DFT results

r²SCAN run on trigonal Al2TiSr3O9 (P-3m1), Sn atom occupying an Al lattice site (Sn_Al), 1 out of 6 finished: lattice constant a = 5.465 Å, lattice constant c = 6.699 Å, mean distance from the doped site to its 6 nearest neighbours = 2.013 Å, change in volume per atom = 2.506 %
r²SCAN run on monoclinic Ga2In5P4As3 (Cm) finished: lattice constant a = 7.179 Å, lattice constant b = 4.145 Å, lattice constant c = 23.95 Å